Calculated properties

r2SCAN+rVV10 with HSE06 band edges gives Fm-3m MnSe(100) on P2/c GdTaO4(001) (remark: 4f levels left out) a hole barrier from MnSe into GdTaO$_{4}$ of 3.64 eV and an electron barrier from GdTaO$_{4}$ into MnSe of 0.231 eV.
r2SCAN+rVV10 gives Re(0001)/LiCl(110) (remark: this method failed a lab check: a work of adhesion's change between two substrates) an interfacial cleavage energy of 0.640 J/m², a W$_{adh}$ (upper limit 2 × metal surface energy) of 0.644 J/m² and a contact angle of 143 degrees.
r2SCAN+rVV10 with HSE06 band edges gives the Ni(111)–1L ZrS$_{3}$ interface (remark: the sheet didn't stay whole; this method failed a lab check: a barrier's change between two contacts, against spectra) a Schottky barrier Φ$_{n}$ of 0.223 eV and a Schottky barrier Φ$_{p}$ of 1.80 eV.
r2SCAN+rVV10 with HSE06 band edges predicts that F-43m GaP(110) on R-3m RbNdO2(10-14) (remark: 4f levels left out) has a hole barrier from GaP into RbNdO$_{2}$ of 1.05 eV and an electron barrier from RbNdO$_{2}$ into GaP of -1.53 eV.
r2SCAN+rVV10 predicts that the HfIr$_{3}$(100)/NiSb(10$\bar{1}$0) interface has a work of separation (WoS) of 2.87 J/m², a shortest interatomic distance across the interface of 2.46 Å and an interfacial contact potential of 0.192 eV.
r2SCAN+rVV10 with HSE06 band edges gives InP(100) covered by AgIn$_{5}$Se$_{8}$(001) a hole barrier from AgIn$_{5}$Se$_{8}$ into InP of -1.33 eV and an electron barrier from InP into AgIn$_{5}$Se$_{8}$ of -1.53 eV.
r2SCAN+rVV10 with HSE06 band edges gives P63/mmc Nb2GaC(0001) on P63/m Ca5P3O12F(0001) (remark: this method failed a lab check: a barrier's change between two metals on one substrate) a Schottky barrier Φ$_{n}$ of 3.22 eV and a Schottky barrier Φ$_{p}$ of 4.32 eV.
r2SCAN+rVV10 predicts that F-43m GaSb(110) on Pnma Sr3SiO(100) has a work of separation (WoS) of 1.38 J/m², a shortest interatomic distance across the interface of 2.32 Å and a potential step due to the interface dipole of 2.24 eV.